crystal & space group & system & method & remark & result \\
\hline
TiFe3Al2 & P4/mmm & - & DFT (PBEsol) & without LO-TO splitting & highest-frequency Γ mode without LO–TO splitting 362 cm-1 \\
SrCu2O2 & I41/amd & +3% biaxial strain in the (100) plane, other dimensions held & rigid-ion Morse (force field) & - & E$_{strained}$ − E$_{unstrained}$ 13.28 meV per atom; average in-plane stress (tensile positive) 4.656 GPa \\
Ag3TaS3Te & R3m & - & DFT (PBEsol) & - & lowest optical phonon frequency at Γ (imaginary shown as negative) 45.04 cm-1; orientationally averaged electronic relative permittivity ε$_{r}$,∞ 5.703; directionally averaged long-wavelength refractive index 2.388; birefringence (n$_{e}$ − n$_{o}$) -0.058 \\
cubic hafnium disulfide & Pa$\bar{3}$ & - & r2SCAN+D3(BJ) & - & volume 20.2 Å3/atom \\
hexagonal LaCu$_{2}$Ga & P6$_{3}$/mmc & - & r2SCAN meta-GGA & - & formation enthalpy -0.36 eV/atom \\
germanium monoxide & - & ultrathin sheet & HSE06 hybrid DFT & - & calculated direct band gap 3.367 eV \\
tetragonal Cu$_{3}$NbO$_{4}$ & I$\bar{4}$2m & - & r2SCAN meta-GGA & - & volume 12.4 Å3/atom \\
tetragonal dihafnium nitride & I4$_{1}$/amd & ε_[110] = +2.4%, uniaxial & SCAN+rVV10 & - & density of electronic states g(E) within roughly 0.2 eV on either side of the Fermi level 0.439 states/eV per atom \\